## rearranged form of amorphous Al2O3 with F, recoil ejection of AlF2 from the surface, kick along the outward normal to the group AlF2 as a whole with ligands that it shared with its neighbours, which has 4 Al-O and 2 F-Al bonds to the surface and whose Al lies 2.99 Å below the highest atom, 1.11 nm² cell at 0 K
r²SCAN molecular dynamics results
remark: not checked against measurements; a learned potential made the glass
est. post-escape outward K.E. of AlF2 (recoil energy 22.45 eV): 3.26 eV
est. post-escape outward K.E. of AlF2 (recoil energy 23.28 eV): 5.25 eV